DFT results

Formula  Case  Functional  Remark  Quadrupole coupling C_Q of ⁷¹Ga [MHz]
amorphous InGaZnO4 of low density (5.53 g/cm³)  Ga atom (bonded to 4 O; 3.33 Å from the defect) at an O vacancy holding one H (charge -1; as H on metal; the missing O was bonded to 1 Ga and 2 Zn; nearest metals Ga at 1.6 Å, Zn at 2.4 Å, Zn at 2.8 Å, Zn at 3.3 Å and Ga at 3.3 Å)  HSE06 on r2SCAN geometries  such values missed their lab check; a learned potential made the glass; metals trap two of the electrons, and in HSE06 such forms are almost never as stable as charge +1  -13.6